Computed values

When TlTi2F7 (space group Cmmm) is calculated with r²SCAN+U, the m$_h$* (∥ c) is 11 m₀ and the hole mass along the b-axis is 34 m₀. We ran r²SCAN+rVV10 on ordered In$_{0.75}$Al$_{0.25}$Sb (space group I$\bar{4}$2m) and found that its energy spacing of the two uppermost valence bands is 0.00 eV. When Sc$_5$Co$_2$Pt intermetallic (space group I4/mcm) is calculated with r2SCAN meta-GGA, the heat of formation is -0.49 eV/atom. We ran r2SCAN meta-GGA on La$_2$CuZn$_4$Al$_3$ intermetallic (space group P$\bar{4}$m2) and found that its interband ε$_2$ at 0.5 eV is 79, its interband ε$_2$ at 0.75 eV is 36, its interband ε$_2$ at 1 eV is 25, its interband ε$_2$ at 1.25 eV is 22, its interband ε$_2$ at 1.5 eV is 22 and its interband ε$_2$ at 2 eV is 21. When the potassium barium chloride KBa$_4$Cl$_{10}$ (space group C2/m) is calculated with r²SCAN+rVV10, the DOS effective mass m$_d$* of the conduction band is 8.0 m₀, the effective density of states for electrons at T = 300 K is 5.6e+20 cm⁻³, the ΔE to next CB (same spin) is 4.61 eV, the energy offset to the CBM of the other spin channel is 4.69 eV, the effective mass (holes) is 30 m₀ and the DOS effective mass m*$_{DOS}$ (holes) is 5.3 m₀. We ran r2SCAN meta-GGA on Hf$_4$FeCo intermetallic (space group I422) and found that its modulus of elasticity in shear is 39.9 GPa, its E-modulus is 108 GPa, its Poisson's ratio ν is 0.36, its D$_{calc}$ is 12.8 g/cm³, its B is 129 GPa and its universal anisotropy index A^U is 1.2. We ran r²SCAN shifted to the HSE06 gap on the calcium silver iridium oxide Ca$_2$AgIrO$_6$ (space group P1) and found that its n(0) is 3.12, its optical dielectric constant is 9.73, its refractive index at 589 nm is 3.29, its static electronic birefringence is 0.733, its birefringence at 589 nm is 1.002 and its direct absorption onset at α = 1 μm⁻¹ is 1.49 eV. We ran r2SCAN meta-GGA on ScCu5In7 (space group Imm2) and found that its average QTAIM atomic volume of Sc is 13.8 Å3, its average QTAIM atomic volume of Cu is 14.8 Å3 and its average QTAIM atomic volume of In is 21.3 Å3. When LiYbC$_2$N$_4$ (space group Pbcn) is calculated with r2SCAN meta-GGA, the electric field gradient V$_{zz}$ at Li is 0.035 ×10²¹ V/m², the Li-site field-gradient asymmetry parameter is 0.82, the magnitude of e²qQ/h at the Li site is 0.034 MHz, the max. NQR freq. (Li) is 0.019 MHz, the electric field gradient V$_{zz}$ at C is -4.20 ×10²¹ V/m² and the C-site field-gradient asymmetry parameter is 0.02. When the palladium gold arsenide Pd$_3$AuAs$_8$ (space group R$\bar{3}$) is calculated with r2SCAN meta-GGA, the partial DOS of Pd 4d states at E$_F$ per eV and Pd atom is 0.26, the partial DOS of Au 5d states at E$_F$ per eV and Au atom is 0.20, the partial DOS of As 4s states at E$_F$ per eV and As atom is 0.068 and the partial DOS of As 4p states at E$_F$ per eV and As atom is 0.27. When Cs$_2$SrSe$_2$O$_6$ (space group R$\bar{3}$m) is calculated with r2SCAN meta-GGA, the electric field gradient V$_{zz}$ at Cs is 1.12 ×10²¹ V/m², the Cs-site field-gradient asymmetry parameter is 0.00, the magnitude of e²qQ/h at the Cs site is 0.093 MHz, the max. NQR freq. (Cs) is 0.020 MHz, the electric field gradient V$_{zz}$ at Sr is -2.52 ×10²¹ V/m² and the Sr-site field-gradient asymmetry parameter is 0.00. When Ba2NCl (space group R-3m) is calculated with r²SCAN+rVV10, the average QTAIM atomic volume of Ba is 27.4 Å3, the average QTAIM atomic volume of N is 21.3 Å3 and the average QTAIM atomic volume of Cl is 33.0 Å3.